formula	space group	case	functional	volume [A^3/atom]
BLiSe2	No. 122	uniaxial strain ∥ [001]: -1.5%	MS0	17.5